Calculated properties

r2SCAN gives Hf4ZnC2Bi (No. 187) a nearest neighbours (Hf–C) of 2.27 Å, a nearest neighbours (Hf–Zn) of 2.95 Å and a nearest neighbours (Hf–Bi) of 3.11 Å. r2SCAN+rVV10 gives Cs4P3 (No. 63) a nearest neighbours (P–P) of 2.18 Å and a nearest neighbours (Cs–P) of 3.58 Å. r2SCAN+rVV10 predicts that Cs4Zr3Se14 (C2/c) has a nearest neighbours (Se–Se) of 2.38 Å, a nearest neighbours (Zr–Se) of 2.57 Å and a nearest neighbours (Cs–Se) of 3.53 Å. r2SCAN+U gives TlV2WO8 (No. 12) a nearest neighbours (V–O) of 1.61 Å, a nearest neighbours (W–O) of 1.93 Å and a nearest neighbours (Tl–O) of 2.95 Å. r2SCAN gives Y7Ir2Bi2 (No. 44) a nearest neighbours (Y–Ir) of 2.87 Å and a nearest neighbours (Y–Bi) of 3.14 Å. r2SCAN predicts that Na2CuZnF6 (P21/c) has a nearest neighbours (Cu–F) of 1.91 Å, a nearest neighbours (Zn–F) of 1.93 Å and a nearest neighbours (Na–F) of 2.27 Å. r2SCAN+rVV10 predicts that La2Mn2Se5 (No. 46) has a nearest neighbours (Mn–Se) of 2.49 Å and a nearest neighbours (La–Se) of 2.91 Å. r2SCAN predicts that Tl3AgBe2F8 (P-3m1) has a nearest neighbours (Be–F) of 1.53 Å, a nearest neighbours (Ag–F) of 2.46 Å and a nearest neighbours (Tl–F) of 2.54 Å. r2SCAN predicts that Pb12Ta9O20F29 (No. 87) has a nearest neighbours (Ta–O) of 1.87 Å, a nearest neighbours (Ta–F) of 1.95 Å and a nearest neighbours (Pb–F) of 2.29 Å. r2SCAN gives Ag2Ga13 (R-3m) a nearest neighbours (Ga–Ga) of 2.52 Å and a nearest neighbours (Ag–Ga) of 2.78 Å. r2SCAN gives Cu5Au6Ge (No. 65) a nearest neighbours (Cu–Au) of 2.67 Å and a nearest neighbours (Au–Ge) of 2.74 Å. r2SCAN predicts that Y5Ru4Zn (No. 123) has a nearest neighbours (Y–Ru) of 2.89 Å and a nearest neighbours (Y–Zn) of 3.10 Å. r2SCAN+rVV10 gives C13H11BrN2O3S (No. 4) a nearest neighbours (H–N) of 1.02 Å, a nearest neighbours (H–O) of 1.02 Å, a nearest neighbours (C–H) of 1.08 Å, a nearest neighbours (C–N) of 1.29 Å, a nearest neighbours (C–O) of 1.34 Å and a nearest neighbours (C–C) of 1.38 Å. r2SCAN+U gives BaCuCrF7 (No. 9) a nearest neighbours (Cu–F) of 1.84 Å, a nearest neighbours (Cr–F) of 1.86 Å and a nearest neighbours (Ba–F) of 2.67 Å. r2SCAN predicts that La10Ga3As3 (No. 189) has a nearest neighbours (La–As) of 3.05 Å, a nearest neighbours (La–Ga) of 3.11 Å and a nearest neighbours (La–La) of 3.17 Å. r2SCAN predicts that SrPt2Al (No. 166) has a nearest neighbours (Pt–Al) of 2.53 Å, a nearest neighbours (Sr–Pt) of 3.21 Å and a nearest neighbours (Sr–Al) of 3.31 Å.